Calculations on Mn13FeSi2O22 in P-3m1 with r2SCAN+U yield a theoretical E_CBM − E_VBM in the gapped spin channel of 3.35 eV.